Simulation summary

We ran r2SCAN on a neutral Si vacancy in PdAl4Si (I41/amd) (48-atom cell, from the pure elements) and found that its formation energy is 1.05 eV.

We ran PBEsol on a neutral As-on-Hf antisite in YHfCoAs2 (P63mc) (30-atom cell, from the pure elements) and found that its formation energy is 2.72 eV.

We ran PBEsol on a neutral As-on-Ga antisite (site 1 of 3) in In3Ga3As2Sb4 (P3m1) (36-atom cell, from the pure elements) and found that its formation energy is 1.39 eV.

When a Ti$_\text{Hf}^{0}$ center in HfTiS$_{2}$Se$_{2}$ (C2/m) (36-atom cell, from the pure elements) is calculated with optB88-vdW (remark: doubtful: it includes the strain energy of another functional's geometry), the formation energy is 0.86 eV.

When a V$_\text{Br}^{0}$ center (1-fold site) in TeBr$_{4}$ (C2/c) (30-atom cell, Te-rich) is calculated with r2SCAN+rVV10 (remark: doubtful: it includes the strain energy of another functional's geometry), the formation energy is 0.69 eV.

We ran vdW-DF3-opt2 on a V$_\text{Ge}^{0}$ center in LaGaGe (P3m1) (24-atom cell, from the pure elements) and found that its formation energy is 1.64 eV.

When a Li$_\text{i}^{0}$ center in NbSn$_{2}$S$_{6}$ (R$\bar{3}$) (36-atom cell, from the pure elements) is calculated with rVV10, the formation energy is -2.59 eV.

When a V$_\text{Co}^{0}$ center in FeCoPt$_{2}$ (Cm) (36-atom cell, from the pure elements) is calculated with PBEsol, the formation energy is 1.54 eV.

We ran WC on an Y$_\text{Pd}^{0}$ center (3-fold site) in Y$_{2}$Pd$_{6}$P$_{3}$ (P31m) (33-atom cell, from the pure elements) (remark: doubtful: it includes the strain energy of another functional's geometry) and found that its formation energy is -0.15 eV.

We ran r2SCAN on a Li$_\text{i}^{0}$ center in Cd$_{7}$ZnS$_{8}$ (Imm2) (32-atom cell, from the pure elements) and found that its formation energy is -0.51 eV.

We ran r2SCAN+D3(BJ) on a Nb$_\text{W}^{0}$ center in Nb$_{6}$WAl (Pm$\bar{3}$) (32-atom cell, from the pure elements) and found that its formation energy is 0.16 eV.

We ran HSE06 on an Ir$_\text{i}^{0}$ center in Sr$_{3}$IrN$_{3}$ (P6$_{3}$/m) (28-atom cell, from the pure elements) (remark: doubtful: it includes the strain energy of another functional's geometry) and found that its formation energy is 1.77 eV.

When an Al$_\text{Ta}^{0}$ center in TaAl$_{2}$C$_{2}$ (P6$_{3}$/mmc) (40-atom cell, from the pure elements) is calculated with PBEsol, the formation energy is 1.39 eV.

We ran r2SCAN on a V$_\text{Ti}^{0}$ center in Sc$_{4}$TiAl$_{3}$ (P4/mmm) (32-atom cell, from the pure elements) (remark: doubtful: it includes the strain energy of another functional's geometry) and found that its formation energy is 0.43 eV.

We ran MACE-MPA-0 (machine-learned potential) on a neutral Al vacancy in Mg2CoAl3 (P63/mmc) (36-atom cell, from the pure elements) and found that its formation energy is 1.04 eV.

When a H$_\text{i}^{0}$ center in Mg$_{3}$Y$_{3}$CuGe$_{2}$ (P$\bar{6}$2m) (27-atom cell, from the pure elements) is calculated with PET-OMat-S (machine-learned potential), the formation energy is -0.38 eV.

We ran SevenNet-l3i5 (machine-learned potential) on a Sn$_\text{S}^{0}$ center (next to 3 In and 1 Sn) in MnSnIn$_{4}$S$_{8}$ (R3m) (28-atom cell, from the pure elements) (remark: not the ground state) and found that its formation energy is 1.66 eV.

When a neutral In vacancy in InAl5Sb6 (Pm) (48-atom cell, from the pure elements) is calculated with PET-OMat-S (machine-learned potential), the formation energy is 2.07 eV.

We ran r2SCAN on a neutral Se vacancy (site 1 of 2) in Cd5ZnS2Se4 (P31m) (36-atom cell, from the pure elements) and found that its formation energy is 3.09 eV.

We ran r2SCAN on a neutral As vacancy (site 3 of 6) in trigonal InGaAl4As6 (P3m1, no. 156) (48-atom supercell, referenced to the pure elements) and found that its formation energy is 4.38 eV.

We ran MACE-MPA-0+D3(BJ) (machine-learned potential) on a neutral Br interstitial in TaCl3Br (Immm) (30-atom cell, from the pure elements) and found that its formation energy is 0.40 eV.

When a V$_\text{B}^{0}$ center in YbPt$_{2}$B (P6$_{2}$22) (36-atom cell, from the pure elements) is calculated with r2SCAN, the formation energy is 1.83 eV.

When a Ba$_\text{In}^{0}$ center in Ba$_{2}$OsInO$_{6}$ (Fm$\bar{3}$m) (40-atom cell, from the pure elements) is calculated with r2SCAN (remark: not the ground state), the formation energy is 1.25 eV.

We ran r2SCAN on a S$_\text{Ag}^{0}$ center in KMgAgS$_{2}$ (P2/c) (40-atom cell, from the pure elements) and found that its formation energy is 1.31 eV.